Calculated properties

* Ni2H (space group No. 166), +0.5% axial strain in the [0001] direction: PBE mean transverse strain -0.148 %
* Pb2ZrTiO6 (space group No. 99), -2% axial strain in the [110] direction: PBE mean transverse strain 1.956 %
* CoNi2Si6 (space group P-3m1), -1.2% uniaxial strain along [0001]: PBEsol mean transverse strain 0.260 %
* SrIn2P2 (space group No. 194), -1.5% axial strain in the [0001] direction: PBEsol mean transverse strain 0.352 %
* ordered Sc0.8In0.2N (space group No. 139), +2% axial strain in the [110] direction: PBEsol mean transverse strain -0.451 %
* YGaAl2N4 (space group No. 111), -1% axial strain in the [001] direction: PBEsol mean transverse strain 0.402 %
* CoPtNi (space group P3m1), +1.5% uniaxial strain along [11-20]: PBEsol mean transverse strain -0.435 %
* ZnO, +1.6% axial strain in the [1-100] direction: PBE mean transverse strain -0.560 %
* Sn4C3Ge (space group P3m1), -1% uniaxial strain along [1-100]: rev-vdW-DF2 mean transverse strain 0.259 %
* Ti5RuAlC3 (space group No. 160), +1% axial strain in the [0001] direction: LDA mean transverse strain -0.213 %
* Hg5Se4Te (space group I-4m2), +2% uniaxial strain along [001]: PBEsol mean transverse strain -0.822 %
* Cu2GaAlO4 (space group No. 164), -1% axial strain in the [11-20] direction: PBEsol mean transverse strain 0.201 %
* Mg2CdZnO4 (space group No. 123), -1% axial strain in the [110] direction: PBE mean transverse strain 0.276 %
* SrAu5 (space group No. 191), +0.75% axial strain in the [0001] direction: PBE mean transverse strain -0.274 %
* rutile NiF2, -0.8% axial strain in the [110] direction: PBEsol mean transverse strain 0.183 %
* Fe2Mn (space group I4/mmm), -4.5% uniaxial strain along [110]: PBEsol (remark: doubtful) mean transverse strain 2.293 %
* GeSiN2O (space group No. 4), +2% axial strain in the [010] direction: PBEsol mean transverse strain -0.191 %
* 1T-PtSe2, -1% axial strain in the [0001] direction: PBE+D3(BJ) mean transverse strain 0.171 %
* HfOsSi (space group No. 189), -2.4% axial strain in the [11-20] direction: r2SCAN mean transverse strain 0.761 %
* NbSiC2 (space group No. 156), -2% axial strain in the [11-20] direction: PBEsol mean transverse strain 0.487 %
* Sc2Ge2Te5 (space group P-3m1), +1.2% uniaxial strain along [11-20]: rev-vdW-DF2 mean transverse strain -0.291 %
* Co3Ge2S2 (space group No. 166), -2.4% axial strain in the [0001] direction: PBEsol mean transverse strain 0.740 %
* Nb3Mo3Co7 (space group R3m), +1% uniaxial strain along [0001]: LDA mean transverse strain -0.253 %
* GdCo3B2 (space group No. 191), -1.5% axial strain in the [0001] direction: PBEsol mean transverse strain 0.483 %
* TaSiC2 (space group No. 186), -2.25% axial strain in the [1-100] direction: PBEsol mean transverse strain 0.535 %
* Ti8C5 (space group No. 166), -1.5% axial strain in the [0001] direction: PBE mean transverse strain 0.283 %
* Ga4Te2SeS (space group No. 156), -1.6% axial strain in the [11-20] direction: PBE+D3(BJ) mean transverse strain 0.396 %
* InGa2N3 (space group I-4m2), +2% uniaxial strain along [001]: PBEsol mean transverse strain -0.726 %
* Tl4V2O7 (space group No. 164), -1% axial strain in the [1-100] direction: PBE mean transverse strain 0.456 %
* Cd7S5Se2 (space group No. 160), +1% axial strain in the [1-100] direction: PBEsol mean transverse strain -0.362 %
* Ta2NbCo9 (space group P4/mmm), -0.75% uniaxial strain along [110]: PBE mean transverse strain 0.188 %
* Ta2WCo9 (space group No. 160), +0.75% axial strain in the [0001] direction: PBEsol mean transverse strain -0.173 %